Computed values

Formula & Space group & Case & Method & Remark & Hole effective mass (harmonic mean over directions) [m₀] & experiment \\
\hline
GeSSe & P3m1 & - & r2SCAN+D3(BJ) & doubtful & 0.516 & - \\
ferroelectric LiNbO3 & R3c & - & GGA-PBEsol & - & 1.855 & - \\
AlSbO3 & Pm-3m & - & r²SCAN & - & 0.309 & - \\
GaScAs$_2$ & R3m & - & mBJ & - & 0.366 & - \\
MgCdGe$_2$As$_4$ & I$\bar{4}$ & 1 + 1 superlattice & r²SCAN & - & 0.136 & - \\
MgZnO$_2$ & Pmc2$_1$ & - & GGA-PBE & doubtful & 0.900 & - \\
tungsten sulfide selenide (WSeS) & P$\bar{3}$m1 & 2 + 2 superlattice & optB88-vdW & - & 0.821 & - \\
layered hexagonal AlN & P63/mmc & - & GGA-PBEsol & - & 0.521 & - \\
LiScSeS & P$\bar{6}$m2 & 1 + 1 superlattice & GGA-PBE & - & 0.652 & - \\
wurtzite GaP & P63mc & - & GGA-PBEsol & - & 0.222 & GaP (F-43m): hole mass = 0.5 m_e (mean value) \\
monoclinic Sr₂SeSO₆ & Pm & (1+1) SL & revPBE+D3(BJ) & - & 2.873 & - \\
BaSrZrSnO$_6$ & P4mm & 1 + 1 superlattice & GGA-PBEsol & doubtful & 1.354 & - \\